formula; space group; case; theory; result
TiSi2O6; C222, #21; -; rVV10; atomic volume 16.0 Å3/atom
w-InN; -; +0.75% [11-20]/[0001] shear strain; DFT-PBEsol; "mean NN distance 2.155 Å; minimum distance from In to its nearest neighbors 2.155 Å; maximum distance from In to its first-shell neighbors 2.165 Å"
WMoS4; Pmma, #51; pressurized to 3 GPa; GFN1-xTB (tight binding); harmonic average of the effective mass of holes over crystal directions 0.731 m₀
Hg2BiBr; R-3m, #166; -; DFT-PBE; enthalpy of formation -0.10 eV/atom